Simulation summary

hydroxylated (101) face of α-cristobalite SiO2 with 4.9 OH nm⁻² present as single silanols, band of the O-H stretch of weakly hydrogen-bonded OH bonded to Si (the higher in wavenumber of 2 such; 2 modes per cell) at the reacting site after the step O-MoOCl3* + H → O-MoOCl2* + HCl (earlier: MoOCl4 binds at O-H and loses Cl as HCl), cell covering 1.6 square nanometres
functional: rev-vdW-DF2
remark: not checked against measurements; the product may have lower forms
IR intensity per cell with the field normal to the surface: 21 km/mol